Sb4As2Te3 in Cm, #8 by r2SCAN+rVV10 → ΔEf -0.1 eV atom⁻¹